elementary step CNH$_{2}$* + * → CNH* + H* on Mo$_{5}$Si$_{3}$(110) with Si termination by RPBE//rev-vdW-DF2 (remark: not checked against measurements) => reaction energy (each species adsorbed separately) 0.54 eV